Calculated properties

* Al4SnSe7 (Pmn2_1), 119Sn Mössbauer effect: r²SCAN+rVV10 isomer shift against CaSnO3 or SnO2 (Sn) 3.50 mm/s, quadrupole splitting (Sn) 1.18 mm/s, field gradient Vzz (Sn) -13.4 ×10²¹ V/m², field gradient's asymmetry (Sn) 0.63
* Ba3Pd4Sn2 (C2/m), 119Sn Mössbauer effect: r²SCAN isomer shift against CaSnO3 or SnO2 (Sn) 1.89 mm/s, quadrupole splitting (Sn) -0.57 mm/s, field gradient Vzz (Sn) 6.04 ×10²¹ V/m², field gradient's asymmetry (Sn) 0.93
* MgSnSi2O6 (C2/c), 119Sn Mössbauer effect: r²SCAN isomer shift against CaSnO3 or SnO2 (Sn) 3.19 mm/s, quadrupole splitting (Sn) 2.01 mm/s, field gradient Vzz (Sn) -23.8 ×10²¹ V/m², field gradient's asymmetry (Sn) 0.33
* Ag2CuSnSe3S (Cm), 119Sn Mössbauer effect: r²SCAN+rVV10 isomer shift against CaSnO3 or SnO2 (Sn) 1.75 mm/s, quadrupole splitting (Sn) 0.08 mm/s, field gradient Vzz (Sn) -0.90 ×10²¹ V/m², field gradient's asymmetry (Sn) 0.86
* Mg3IrSn3 (P6_3/mmc), 119Sn Mössbauer effect: r²SCAN isomer shift against CaSnO3 or SnO2 (Sn) 2.28 mm/s, quadrupole splitting (Sn) 0.92 mm/s, field gradient Vzz (Sn) -10.2 ×10²¹ V/m², field gradient's asymmetry (Sn) 0.78
* Ta3V3Sn2 (R32), 119Sn Mössbauer effect: r²SCAN isomer shift against CaSnO3 or SnO2 (Sn) 1.35 mm/s, quadrupole splitting (Sn) -0.09 mm/s, field gradient Vzz (Sn) 1.06 ×10²¹ V/m², field gradient's asymmetry (Sn) 0.31
* ordered NaSn0.5Ge0.5Cl3 (R3), 119Sn Mössbauer effect: r²SCAN+rVV10 isomer shift against CaSnO3 or SnO2 (Sn) 3.79 mm/s, quadrupole splitting (Sn) 1.12 mm/s, field gradient Vzz (Sn) -13.5 ×10²¹ V/m², field gradient's asymmetry (Sn) 0.00
* C11H14Cl2N2Sn (P-1), 119Sn Mössbauer spectrum: r²SCAN+rVV10 isomer shift against CaSnO3 or SnO2 (Sn) 1.41 mm/s, quadrupole splitting (Sn) 4.10 mm/s, field gradient Vzz (Sn) -49.4 ×10²¹ V/m², field gradient's asymmetry (Sn) 0.07
* Sc6Sn2Sb (P-62m), 119Sn Mössbauer spectrum: r²SCAN isomer shift against CaSnO3 or SnO2 (Sn) 1.74 mm/s, quadrupole splitting (Sn) -0.51 mm/s, field gradient Vzz (Sn) 6.16 ×10²¹ V/m², field gradient's asymmetry (Sn) 0.00
* BaSnTe2F (P4/nmm), 119Sn Mössbauer spectrum: r²SCAN+rVV10 isomer shift against CaSnO3 or SnO2 (Sn) 2.75 mm/s, quadrupole splitting (Sn) 1.31 mm/s, field gradient Vzz (Sn) -15.8 ×10²¹ V/m², field gradient's asymmetry (Sn) 0.00
* Sr2GaSnP (P2_1/m), 119Sn Mössbauer effect: r²SCAN+rVV10 isomer shift against CaSnO3 or SnO2 (Sn) 1.96 mm/s, quadrupole splitting (Sn) -0.61 mm/s, field gradient Vzz (Sn) 6.45 ×10²¹ V/m², field gradient's asymmetry (Sn) 0.93
* Sc3MnAl3Sn2 (P-62m), 119Sn Mössbauer effect: r²SCAN isomer shift against CaSnO3 or SnO2 (Sn) 1.74 mm/s, quadrupole splitting (Sn) 0.77 mm/s, field gradient Vzz (Sn) -9.25 ×10²¹ V/m², field gradient's asymmetry (Sn) 0.00
* MgNiSn2 (Cmcm), 119Sn Mössbauer effect: r²SCAN isomer shift against CaSnO3 or SnO2 (Sn) 2.03 mm/s, quadrupole splitting (Sn) -0.83 mm/s, field gradient Vzz (Sn) 10.0 ×10²¹ V/m², field gradient's asymmetry (Sn) 0.10
* CaMg2SnCl8 (P2/m), 119Sn Mössbauer effect: r²SCAN+rVV10 isomer shift against CaSnO3 or SnO2 (Sn) 4.43 mm/s, quadrupole splitting (Sn) -0.13 mm/s, field gradient Vzz (Sn) 1.54 ×10²¹ V/m², field gradient's asymmetry (Sn) 0.15
* Cu2ZnSnS4 (P-42c), 119Sn Mössbauer effect: r²SCAN isomer shift against CaSnO3 or SnO2 (Sn) 1.63 mm/s, quadrupole splitting (Sn) -0.13 mm/s, field gradient Vzz (Sn) 1.56 ×10²¹ V/m², field gradient's asymmetry (Sn) 0.14
* LaCuAgSn2 (I-4m2), 119Sn Mössbauer effect: r²SCAN isomer shift against CaSnO3 or SnO2 (Sn) 1.77 mm/s, quadrupole splitting (Sn) -0.82 mm/s, field gradient Vzz (Sn) 9.86 ×10²¹ V/m², field gradient's asymmetry (Sn) 0.00
* SrHgSnS4 (Ama2), 119Sn Mössbauer effect: r²SCAN+rVV10 isomer shift against CaSnO3 or SnO2 (Sn) 1.36 mm/s, quadrupole splitting (Sn) 0.71 mm/s, field gradient Vzz (Sn) -8.13 ×10²¹ V/m², field gradient's asymmetry (Sn) 0.54
* BaAg2Sn (R-3m), 119Sn Mössbauer effect: r²SCAN isomer shift against CaSnO3 or SnO2 (Sn) 1.77 mm/s, quadrupole splitting (Sn) 0.48 mm/s, field gradient Vzz (Sn) -5.81 ×10²¹ V/m², field gradient's asymmetry (Sn) 0.00
* MgHf4SnC2 (P-6m2), 119Sn Mössbauer spectrum: r²SCAN isomer shift against CaSnO3 or SnO2 (Sn) 2.02 mm/s, quadrupole splitting (Sn) 2.49 mm/s, field gradient Vzz (Sn) -30.0 ×10²¹ V/m², field gradient's asymmetry (Sn) 0.00
* Pt9ZnSn2 (P4/mmm), 119Sn Mössbauer effect: r²SCAN isomer shift against CaSnO3 or SnO2 (Sn) 1.45 mm/s, quadrupole splitting (Sn) -0.08 mm/s, field gradient Vzz (Sn) 1.00 ×10²¹ V/m², field gradient's asymmetry (Sn) 0.00
* Rb3Bi3SnS8 (R-3m), 119Sn Mössbauer effect: r²SCAN+rVV10 isomer shift against CaSnO3 or SnO2 (Sn) 1.07 mm/s, quadrupole splitting (Sn) -0.10 mm/s, field gradient Vzz (Sn) 1.24 ×10²¹ V/m², field gradient's asymmetry (Sn) 0.00
* LaRh2Sn (R-3m), 119Sn Mössbauer effect: r²SCAN isomer shift against CaSnO3 or SnO2 (Sn) 1.61 mm/s, quadrupole splitting (Sn) -1.44 mm/s, field gradient Vzz (Sn) 17.3 ×10²¹ V/m², field gradient's asymmetry (Sn) 0.00
* Ba4IrSn (C2/c), 119Sn Mössbauer effect: r²SCAN isomer shift against CaSnO3 or SnO2 (Sn) 1.99 mm/s, quadrupole splitting (Sn) -0.91 mm/s, field gradient Vzz (Sn) 10.7 ×10²¹ V/m², field gradient's asymmetry (Sn) 0.37
* Sn2MoF8 (P-1), 119Sn Mössbauer effect: r²SCAN+rVV10 isomer shift against CaSnO3 or SnO2 (Sn) 3.78 mm/s, quadrupole splitting (Sn) 1.92 mm/s, field gradient Vzz (Sn) -23.0 ×10²¹ V/m², field gradient's asymmetry (Sn) 0.13
* Sr3ScSn2O9 (P-3m1), 119Sn Mössbauer effect: r²SCAN isomer shift against CaSnO3 or SnO2 (Sn) -0.01 mm/s, quadrupole splitting (Sn) -0.04 mm/s, field gradient Vzz (Sn) 0.48 ×10²¹ V/m², field gradient's asymmetry (Sn) 0.00
* Mg2SnS4 (Pnma), 119Sn Mössbauer effect: r²SCAN isomer shift against CaSnO3 or SnO2 (Sn) 1.31 mm/s, quadrupole splitting (Sn) 0.34 mm/s, field gradient Vzz (Sn) -3.75 ×10²¹ V/m², field gradient's asymmetry (Sn) 0.72
* Ba2Rh2Sn2N (C2/m), 119Sn Mössbauer effect: r²SCAN isomer shift against CaSnO3 or SnO2 (Sn) 1.95 mm/s, quadrupole splitting (Sn) -1.03 mm/s, field gradient Vzz (Sn) 11.0 ×10²¹ V/m², field gradient's asymmetry (Sn) 0.93
* BaIn3Sn (Cmcm), 119Sn Mössbauer effect: r²SCAN isomer shift against CaSnO3 or SnO2 (Sn) 2.04 mm/s, quadrupole splitting (Sn) -0.20 mm/s, field gradient Vzz (Sn) 2.27 ×10²¹ V/m², field gradient's asymmetry (Sn) 0.59
* Ga2Sn (Fd-3m), 119Sn Mössbauer spectrum: r²SCAN isomer shift against CaSnO3 or SnO2 (Sn) 3.07 mm/s, quadrupole splitting (Sn) 0.00 mm/s
* La2Zn4Ga3Sn (P-4m2), 119Sn Mössbauer effect: r²SCAN isomer shift against CaSnO3 or SnO2 (Sn) 1.93 mm/s, quadrupole splitting (Sn) 1.18 mm/s, field gradient Vzz (Sn) -14.2 ×10²¹ V/m², field gradient's asymmetry (Sn) 0.00
* Rb2CdSnBr6 (R-3), 119Sn Mössbauer spectrum: r²SCAN+rVV10 isomer shift against CaSnO3 or SnO2 (Sn) 4.15 mm/s, quadrupole splitting (Sn) -0.12 mm/s, field gradient Vzz (Sn) 1.44 ×10²¹ V/m², field gradient's asymmetry (Sn) 0.00
* NiSnOS (P-1), 119Sn Mössbauer effect: r²SCAN isomer shift against CaSnO3 or SnO2 (Sn) 2.73 mm/s, quadrupole splitting (Sn) 2.37 mm/s, field gradient Vzz (Sn) -28.0 ×10²¹ V/m², field gradient's asymmetry (Sn) 0.38